DFT results

DD-r2SCANH with spin-orbit coupling predicts that indium arsenate (#63) has a calculated energy band gap of 5.11 eV.